DFT results

According to transition-state theory on ωB97M-V//r2SCAN+rVV10, the reaction O-H* + RuCpEt(CO)2 → O-RuEt(CO)2* + CpH (RuCpEt(CO)2 = dicarbonyl(cyclopentadienyl)(ethyl)ruthenium) at a full inhibitor layer of (dimethylamino)trimethylsilane (bound by SiMe3(NMe2) + H* → SiC3H9* + C2H7N; 2.8 per nm²), less one molecule per cell, on amorphous SiO2 with 4.1 OH per 100 Å² of surface (1.45 nm² supercell, gas pressure 10 Pa) (remark: not checked against measurements; one patch of a glass that a learned potential made; the slab has a lower form; with estimated vibrations) has a base-10 logarithm of the per-site net rate in s⁻¹ at 150 °C, assuming no competing reactions of -17.6, a base-10 logarithm of the per-site net rate in s⁻¹ at 250 °C, assuming no competing reactions of -14.0 and a base-10 logarithm of the per-site net rate in s⁻¹ at 350 °C, assuming no competing reactions of -11.7.